First-principles data

Ti₂CrCoPt₂Al₂ [F222]
functional: PBEsol
magnetic moment per atom: 0.08 μB per atom

InGaB₄As₆ [Cm], uniaxially strained by -3% along [001], zero transverse strain
functional: HSE06
calculated direct gap Eg,dir: 0.964 eV
E_strained − E_unstrained: 11.44 meV atom⁻¹
longitudinal stress in uniaxial tension (+) or compression (−): -7.965 GPa